Simulation summary

fluorinated α-Al2O3(0001) with 15.3 F/nm², ligand transfer F* + SiCl3(CH3) → Cl* + SiFCl2(CH3), which hands Cl to a top Al atom (originally bonded to 3 O and 3 F), lateral cell area of 1.37 nm² | r2SCAN+rVV10 (remark: this method missed its lab check on barriers; a higher saddle may lie on the way; a surface atom is also pulled from its site) | activation energy from the adsorbed state: 3.06 eV | ΔETS (relative to the separated reactants): 2.73 eV | backward barrier from the adsorbed product state: 1.02 eV | overall barrier including desorption (largest rise from any state to a later one): 3.06 eV